crystal	symmetry	system	method	remark	result
SiO2(101) surface (α-cristobalite) bearing 4.9 OH/nm² as single silanols	-	reaction O-SiMe3* + MgCp2 → O-Mg(C5H5)* + Si(C5H5)Me3 (inhibitor's displacement; following O-H* + SiMe3(NMe2) → O-SiMe3* + HNMe2; the grafted Si is bonded to one O of the surface), surface cell area 1.63 nm²	RPBE//r2SCAN+rVV10	not checked against measurements	precursor-state adsorption energy before reaction (negative = bound) 0.59 eV; reaction energy with both reactants and products at infinite separation 0.47 eV; reaction energy at the most stable site found, from separated reactants to separated products 0.32 eV; E(adsorbed products) − E(separated reactants), before desorption 0.74 eV; product desorption energy -0.27 eV
gas-phase ion-pair formation e⁻ + Co(CO)(NO)(NCMe) → Co(CO)(NCMe)⁺ + NO⁻ + e⁻	-	NCMe: acetonitrile	PBE0-D3(BJ)//ωB97X-D3(BJ)	not checked against measurements	thermodynamic threshold (T = 0 K) 7.12 eV
GaSb	F-43m, cubic	perfect 0° (screw) dislocation, Burgers vector 1/2⟨110⟩, line along ⟨110⟩, core structure: shuffle set, in the middle of a six-membered ring, dipole array with cores 21 Å apart	r2SCAN	not checked against measurements	shortest Ga–Sb bond in the dislocation core 2.58 Å; largest Ga–Sb bond distance in the core region 2.89 Å
bare Cu(111) surface	-	reaction RuO4 → RuO4* (between the inhibitors) at a full inhibitor layer of butylphosphonic acid (bound by BuPO3H2 → PC4H10O3* + ½ H2; 5.4 per nm²), less one molecule per cell,, 1.48 nm² surface unit cell	rev-vdW-DF2//r2SCAN+rVV10	not checked against measurements; the adsorbed precursor is ionized, so this holds only at about one per cell; the inhibitors move aside, over an unknown barrier; the reference layer relaxed to a lower form; the top may be a constrained point on the way into the layer	activation barrier relative to the adsorbed state 0.86 eV
amorphous HfO2 with 6.7 OH per nm²	-	reaction O-H* + Ru(EtCp)2 → O-Ru(EtCp)* + EtCpH (Ru(EtCp)2 = bis(ethylcyclopentadienyl)ruthenium) at a full inhibitor layer of 3-hexyne (bound by hexyne + H* → C6H11*; 2.5 per nm²), less one molecule per cell,, 1.19 nm² cell	r2SCAN+rVV10	not checked against measurements; crowded by its periodic images; from a constrained structure, not a true saddle; one patch of a glass that a learned potential made	activation barrier relative to the adsorbed state 2.36 eV
reaction Ru(EtCp)(dmpd)* → Ru(cyclo[C(CHCH3)CHCHCHCH])(dmpd)* + H* on Ru(0001) precovered with 7.5 NH per nm²	-	1.59 nm² cell, dmpd: 2,4-dimethylpentadienyl	optB88-vdW//rev-vdW-DF2	the same calculation in rev-vdW-DF2 missed its lab check on clean surfaces' barriers; any barrier to entering the layer is left out	apparent activation energy relative to the gas-phase reactant -0.09 eV
amorphous In-Zn mixed oxide with a molar In-to-Zn ratio of 1:3	-	O atom (bonded to 3 In and 1 Zn; 3.19 Å from the defect) at an O vacancy (charge +2; the missing O was bonded to 2 In and 2 Zn; nearest metals In at 2.1 Å, Zn at 2.6 Å, Zn at 2.6 Å, In at 2.7 Å and Zn at 3.2 Å)	HSE06 on r2SCAN geometries	such values missed their lab check; a learned potential made the glass; includes a lasting rearrangement of the glass	oxygen-17 quadrupolar coupling C_Q 4.00 MHz
a-InGaZnO4 (cooling rate 270 K/ps)	-	Ga atom (neighbours O at 1.82, 1.86 and 1.91 Å; H at 1.57 Å; nearest metal Ga at 3.12 Å; 1.57 Å from the defect) at an O vacancy holding one H (charge +1; as H on metal; the missing O was bonded to 1 In, 1 Ga and 2 Zn; nearest metals Ga at 1.9 Å, Zn at 2.4 Å, Zn at 2.5 Å, In at 2.8 Å and Ga at 3.3 Å)	LAK on r2SCAN geometries	such values missed their lab check; a learned potential made the glass	quadrupole interaction constant C_Q of the ⁷¹Ga nucleus 22.6 MHz; electric field gradient asymmetry parameter 0.79
a-In–Ga–Zn–O with cation ratio In:Ga:Zn = 2:1:3	-	O atom (bonded to 2 In and 2 Zn; 3.38 Å from the defect) at an O vacancy (charge 0; the missing O was bonded to 2 In and 2 Zn; nearest metals Zn at 1.6 Å, In at 1.7 Å, In at 2.4 Å, Zn at 2.4 Å and Zn at 3.7 Å)	r2SCAN	not checked against measurements; a learned potential made the glass; with the core hole its sign may differ	initial-state O 1s core-level shift (CLS) from the mean O binding energy in the defect-free film -0.76 eV; initial-state oxygen 1s core-electron binding energy minus that of the same atom without the defect -0.28 eV
CsCl-type RuAl	-	vanadium incorporated on the Ru sublattice	r2SCAN	not checked against measurements	elastic dipole P, with Pij = P δij (positive for expansion of the host) 3.1 eV
w-CoO(0001) with a bridging OH density of 5.7 × 10¹⁴ cm⁻² (Co native oxide model)	-	(dimethylamino)trimethylsilane adsorbed, 1.40 nm² surface unit cell	HSE06-D3(BJ)//r2SCAN+rVV10	not checked against measurements	adsorption energy of the intact molecule, negative when bound -0.79 eV
Si(111), with one F on each top Si atom	-	surface F atom (bonded to Hf of the adsorbate; 0.1 Å above the adsorbate-free surface's top heavy atom) beside reacted HfCl4 (split into Cl3FHf (with F from the slab, on F) and Cl (on Si)), coverage 0.87 per nm²	r2SCAN ΔSCF on r2SCAN+rVV10 geometries	its lab check passed, but had no case like this; an idealized termination; other products may be lower	fluorine 1s ionisation energy referred to the adsorbate-free surface's vacuum level after calibration against a single measured line 691.19 eV
amorphous Al2O3 with 7.2 OH per nm²	-	bis(ethylcyclopentadienyl)ruthenium adsorbed on a full inhibitor layer of acetic acid (bound by AcOH + OH* → C2H3O2* + H2O; 5.4 per nm²), 1.11 nm² cell	transition-state theory on rev-vdW-DF2//r2SCAN+rVV10	not checked against measurements; crowded by its periodic images; one patch of a glass that a learned potential made; the reference layer relaxed to a lower form; the slab has a lower form; with estimated vibrations	Arrhenius desorption activation energy of the intact molecule at 250 °C 0.62 eV; log10 of the molecular desorption rate constant in s⁻¹ at 150 °C 10.8; log10 of the molecular desorption rate constant in s⁻¹ at 250 °C 12.3
cubic ZnSe	-	Cu incorporated on the Zn sublattice	r2SCAN	-	net atomic charge of Cu from Bader analysis, defect charge state -1 0.40 e
YAG (Y3Al5O12)	Ia-3d, cubic	Cu interstitial	HSE06	a lower state may be missing; less sure for a partly filled d or f shell; a charge may not be stable; the carriers may be the host's own; the host's gap may be too narrow; this method missed its lab check	(+3/+2) thermodynamic transition level above the valence band edge 0.20 eV; (+3/+2) thermodynamic transition level below the conduction band edge 6.09 eV
HfO2 film on the GaN(0001) substrate	-	O atom (bonded to 4 Hf at 2.16 to 2.28 Å; 1.6 Å into the amorphous HfO2 from the interface at the N face (000-1) of GaN) in a stack	PBEsol ΔSCF on HSE06 geometries	atoms' shifts narrowly missed their lab check; one small model of the interface	ΔEB(O 1s) referenced to the average line position inside the a-HfO2 layer 0.42 eV; initial-state component of the oxygen 1s chemical shift from the mean peak position inside the amorphous HfO2 0.53 eV; final-state contribution to the O 1s core-level shift relative to the mean line inside the amorphous HfO2 -0.11 eV